Calculated properties

low-density non-crystalline InGaZnO₄ (mass density 5.24 g/cm³), Zn atom (bonded to 4 O at 1.95 to 2.07 Å), pristine, quenched model 1
functional: HSE06 on r2SCAN geometries
remark: such values missed their lab check; a learned potential made the glass; the sign means little, as η is near 1
quadrupole coupling C_Q of ⁶⁷Zn: -16.4 MHz